DFT results

NbTl₂Br₆ [P2₁/c] by r²SCAN+rVV10 => mean electron effective mass 1.60 m_e
K2TlBr3 [Immm] by r²SCAN+rVV10 => mean electron effective mass 0.55 m_e
VSiO₃ [C2/c] by r²SCAN+U => mean electron effective mass 0.47 m_e
Mg₃Eu₄H₁₄ [P6̄2m] by r2SCAN meta-GGA => mean electron effective mass 1.10 m_e